Calculated properties

[GGA-PBEsol] monoclinic FeSeTe in No. 10, neutral interstitial helium atom (He_i), 24-atom cell, from the pure elements: energy of formation = 1.97 eV
[HSE] KNa2BiBr6 in R3, neutral K interstitial, 30-atom cell: theoretical largest gap near EF = 2.240 eV, theoretical gap between the highest occupied and lowest unoccupied levels = 1.546 eV, total spin moment ms of the cell = 1 μ_B, highest spin moment of any atom = 0.449 μ_B
[GLLB-SC] orthorhombic AsBaBiCaCd in No. 36: hole effective mass mh* harmonically averaged over directions = 0.144 m_e
[HSE06+D3] hexagonal ordered InSe0.5S0.5 in No. 186, two-dimensional crystal, 2 layers: theoretical smallest direct gap = 2.114 eV, hole effective mass mh* harmonically averaged over directions = 6.616 m_e
[GGA-PBEsol] Co5NiGa6, (010) film, about 12 Å thick ({110} on the underlying cubic axes): unit-cell edge length a = 4.016 angstrom, lattice parameter b = 5.727 angstrom, ⟨dNN⟩ = 2.424 angstrom, thickness d from the bottommost to the topmost atom = 10.46 angstrom
[r²SCAN+SOC] tetragonal Ba2CuPd4Sn3 in No. 115, cesium on the barium site (Cs_Ba), 1 in 8 (remark: doubtful: it includes the strain energy of another functional's geometry): energy of substitution = 2.45 eV
[LDA] tetragonal K2NaNbSe4 (001) in No. 121, 10.9 Å film: ionisation energy = 5.45 eV
[AM05] SrAs2S4 in P1, neutral Cu interstitial, 35-atom cell, from the pure elements (remark: doubtful: it includes the strain energy of another functional's geometry): energy of formation = 0.35 eV